Task: estimate the LDA result for AlGaInP3 (No. 9).
Answer: calculated direct band gap 1.489 eV